First-principles data

formula; system; theory; remark; result
F on O's site in amorphous In-Ga-Zn oxide (In:Ga:Zn = 1:2:1); at an O site originally bonded to Ga at 1.82 Å, Ga at 1.90 Å, In at 2.20 Å; r2SCAN; "a learned potential made the glass; not checked against measurements; one site in one model"; Fermi level, counted upwards from the conduction band minimum, at which the ion takes two electrons and parts into a neutral O vacancy and a distant ion (charge +1) 0.63 eV
amorphous Ga-Zn oxide (Ga:Zn = 1:1); "O atom (bonded to 2 Ga and 1 Zn; to 2 Ga and 2 Zn without the defect; 3.11 Å from the defect) at interstitial H (charge +1; as a hydroxyl; nearest metals Ga at 2.4 Å, Zn at 2.6 Å, Zn at 2.9 Å, Ga at 3.2 Å and Zn at 3.2 Å)"; LAK on r2SCAN geometries; "such values missed their lab check; a learned potential made the glass; includes a lasting rearrangement of the glass"; oxygen-17 quadrupolar coupling C_Q 4.31 MHz
Ge; substitutional Al impurity complexed with a substitutional S impurity, net magnetization 0 μB (q = +1), 1 μB (q = 0); HISS; -; "total mass-weighted distortion ΔQ (+1/0) 1.37 amu^½ Å; maximum atomic displacement between charge states +1 and 0 0.06 Å"
bare Ru(0001) surface; "band of the C-H stretch of CH3 bonded to N (the 7th highest in wavenumber of 7 such; one mode per cell) at the reacting site after the step Ta(NMe2)5 → Ta(NMe2)4* + NMe2*, simulation cell of 1.0 nm²"; rev-vdW-DF2; "such values missed their lab check in r2SCAN+rVV10; the product may have lower forms"; harmonic vibrational wavenumber ν̃ 2629 1/cm